First-principles data

clean Mo(110) surface, surface Mo atom (bonded to 10 Mo, and to Cl and Si of the adsorbate; 0.1 Å above the adsorbate-free surface's top heavy atom) beside the adsorbed product of the step SiH2Cl* → SiH2* + Cl* (earlier: SiH2Cl2 dissociates at its bond to Cl), areal coverage of 0.89 per square nanometer
functional: RPBE ΔSCF on r²SCAN+rVV10 geometries
remark: its lab check passed, but had no case like this; the product may have lower forms
core-level Mo 3d5/2 binding energy (from the Fermi level, calibrated to one measured line): 227.85 eV
core-level Mo 3d5/2 binding-energy shift (relative to the substrate's own line): -0.04 eV